Within r2SCAN+U, NaCr2MoF8 (sodium chromium molybdenum fluoride) [C2/m] is found to have an average on-site plus induced spin moment μs per Cr of 4 Bohr magnetons and an average on-site plus induced spin moment μs per Mo of 3 Bohr magnetons.
Within DFT-r2SCAN, FrLiMnSe2 (francium lithium manganese selenide) [I-4m2] is found to have an average on-site plus induced spin moment μs per Mn of 4.86 Bohr magnetons.
Lu2Co(SO4)2(TeO3)2 [P-1] was studied in r2SCAN+U, where its average on-site plus induced spin moment μs per Co equals 3 Bohr magnetons.
Within r2SCAN+U, AlNbVO6 (aluminum niobium vanadium oxide) [P42nm] is found to have an average on-site plus induced spin moment μs per V of 1 Bohr magnetons.
Within r2SCAN+U+rVV10, Fr2NiO2 [I4/mmm] is found to have an average on-site plus induced spin moment μs per Ni of 2 Bohr magnetons.
MnTaO4 (manganese tantalum oxide) [P-1] was studied in r2SCAN+U, where its average on-site plus induced spin moment μs per Mn equals 4 Bohr magnetons.
C4H8MnN2O6 [C2/c] was studied in r2SCAN+U+rVV10, where its average on-site plus induced spin moment μs per Mn equals 5 Bohr magnetons.
BaLaCoO4 (barium lanthanum cobalt oxide) [Cm] was studied in DFT-r2SCAN, where its average on-site plus induced spin moment μs per Co equals 2 Bohr magnetons.
the V-Ir-Pd compound V2IrPd [P4/mmm] was studied in DFT-r2SCAN (remark: With all its spins parallel, the crystal lies 7.5 meV per spin above this order in r2SCAN, which is far less than in the model. So its spins don't follow the model, and none of these values can be relied on), where its average on-site plus induced spin moment μs per V equals 0.66 Bohr magnetons.
AgGeTeO6 [C2/c] was studied in DFT-r2SCAN, where its average on-site plus induced spin moment μs per Ag equals 0.89 Bohr magnetons.
Within DFT-r2SCAN, LaTiSe3 (lanthanum titanium selenide) [Pnma] is found to have an average on-site plus induced spin moment μs per Ti of 1 Bohr magnetons.
Within DFT-r2SCAN, Cr3GaC [Pm-3m] is found to have an average on-site plus induced spin moment μs per Cr of 2.46 Bohr magnetons.